Computed values

PBEsol run on Sr2SiGeO6 [P21], lattice fixed to that of Ba2SiGeO6 finished: average distance from the Sr site to the atoms in its nearest-neighbour shell = 2.794 Å